Computed values

When trigonal Cu3In2 (space group P-3m1, #164) is calculated with HSE12, the computed VBM–CBM gap is 0.0 eV.